{"formula": "sapphire (Al2O3)", "case": "Ga(Al)-O(i) associate, lowest-energy configuration for each charge state", "xc": "HSE06", "remark": "the supercell may bias an open shell's anisotropy; not checked against measurements", "∂E^f/∂ε_biax, (001) plane, tensile ε > 0, q = +1, EF = VBM [meV/%]": -257, "strain derivative of the defect formation energy for uniaxial stress along [100] (tensile strain positive), charge state +1, EF at the VBM, minimum over defect orientations [meV/%]": -137, "max ∂E_form/∂ε for [100] uniaxial stress, tension positive, maximum taken over orientations, charge state q = +1, εF = VBM [meV/%]": -62}
{"formula": "Si2N2O", "sg": "Cmc21", "case": "Al on Si's site next to N on O's site, in its lowest form at each charge", "xc": "DD-r²SCAN", "remark": "the pair may not be bound; the supercell may bias an open shell's anisotropy; not checked against measurements", "∂E^f/∂ε_biax, (001) plane, tensile ε > 0, q = -1, EF = VBM [meV/%]": -201, "∂E_form/∂ε for [100] uniaxial loading with free lateral relaxation, tensile strain positive, charge -1, Fermi energy at the VBM [meV/%]": -100}
{"formula": "o-HfO2", "sg": "Pca21", "case": "Y(Hf)-Va(O) associate, lowest-energy configuration for each charge state", "xc": "r2SCAN", "remark": "the supercell may bias an open shell's anisotropy; not checked against measurements", "formation energy sensitivity to equibiaxial tensile strain in the (001) plane for the defect with charge 0, ∂E_form/∂ε [meV/%]": -57, "strain derivative of the defect formation energy under uniaxial tension along [100], charge state 0 [meV/%]": -17}
{"formula": "monoclinic ZrO2", "sg": "P21/c", "case": "Nb(Zr)-Sc(Zr) associate, lowest-energy configuration for each charge state", "xc": "HSE06", "remark": "the pair may not be bound; the supercell may bias an open shell's anisotropy; not checked against measurements", "∂E^f/∂ε_biax, (001) plane, tensile ε > 0, q = -2, EF = VBM [meV/%]": -97, "∂E_form/∂ε for [100] uniaxial loading with free lateral relaxation, tensile strain positive, charge -2, Fermi energy at the VBM [meV/%]": -82}
{"formula": "cubic Y2O3", "sg": "Ia-3", "case": "Hf on Y's site next to Si on Y's site, in its lowest form at each charge", "xc": "DD-r²SCAN", "remark": "the supercell may bias an open shell's anisotropy; not checked against measurements", "min. slope of formation energy vs. (001) biaxial tensile strain across orientational variants of the defect, q = -1, EF = VBM [meV/%]": -67, "upper bound over defect orientations of the formation energy change per unit tensile biaxial strain in the (001) plane, charge -1, Fermi level at VBM [meV/%]": 98, "strain derivative of the defect formation energy for uniaxial stress along [110] (tensile strain positive), charge state -1, EF at the VBM, minimum over defect orientations [meV/%]": -46, "max ∂E_form/∂ε for [110] uniaxial stress, tension positive, maximum taken over orientations, charge state q = -1, εF = VBM [meV/%]": 108}
{"formula": "HfSiO4", "sg": "I41/amd", "case": "La on Hf's site next to N on O's site, in its lowest form at each charge", "xc": "r2SCAN", "remark": "the pair may not be bound; the supercell may bias an open shell's anisotropy; not checked against measurements", "∂E^f/∂ε_biax, (001) plane, tensile ε > 0, q = -1, EF = VBM [meV/%]": -399, "strain derivative of the defect formation energy for uniaxial stress along [100] (tensile strain positive), charge state -1, EF at the VBM, minimum over defect orientations [meV/%]": -200, "max ∂E_form/∂ε for [100] uniaxial stress, tension positive, maximum taken over orientations, charge state q = -1, εF = VBM [meV/%]": -178}
{"formula": "MgO", "sg": "Fm-3m", "case": "Ga on Mg's site next to Ti on Mg's site, in its lowest form at each charge", "xc": "DD-r²SCAN", "remark": "the supercell may bias an open shell's anisotropy; not checked against measurements", "min. slope of formation energy vs. (001) biaxial tensile strain across orientational variants of the defect, q = +1, EF = VBM [meV/%]": -63, "upper bound over defect orientations of the formation energy change per unit tensile biaxial strain in the (001) plane, charge +1, Fermi level at VBM [meV/%]": -50, "strain derivative of the defect formation energy for uniaxial stress along [110] (tensile strain positive), charge state +1, EF at the VBM, minimum over defect orientations [meV/%]": -41, "max ∂E_form/∂ε for [110] uniaxial stress, tension positive, maximum taken over orientations, charge state q = +1, εF = VBM [meV/%]": -18}
{"formula": "rhombohedral perovskite LaAlO3", "case": "Ca(La)-Ca(La) associate, lowest-energy configuration for each charge state", "xc": "DD-r²SCAN", "remark": "rough, as the host's stress is far from linear; the supercell may bias an open shell's anisotropy; not checked against measurements", "∂E^f/∂ε_biax, (001) plane, tensile ε > 0, q = -1, EF = VBM [meV/%]": 93, "strain derivative of the defect formation energy for uniaxial stress along [100] (tensile strain positive), charge state -1, EF at the VBM, minimum over defect orientations [meV/%]": -27, "max ∂E_form/∂ε for [100] uniaxial stress, tension positive, maximum taken over orientations, charge state q = -1, εF = VBM [meV/%]": 65}